| crystal | case | method | remark | quadrupolar coupling C_Q(²H) [MHz] | EFG asymmetry parameter η |
|---|---|---|---|---|---|
| low-density amorphous structure of InGaZnO4 at 5.53 grams per cubic centimetre | H atom (neighbours Zn at 1.67 Å (which has 3 O), Zn at 1.67 Å (1 O); nearest O at 2.45 and 2.85 Å) at an O vacancy holding one H (charge -1; as H on metal; the missing O was bonded to 1 In and 2 Zn; nearest metals Zn at 1.2 Å, In at 1.9 Å, Zn at 2.1 Å, Ga at 3.1 Å and Zn at 3.7 Å) | HSE06 on r2SCAN geometries | such values missed their lab check, which had only other elements; a learned potential made the glass; metals trap two of the electrons, and in HSE06 such forms are almost never as stable as charge +1; includes a lasting rearrangement of the glass | 0.056 | 0.53 |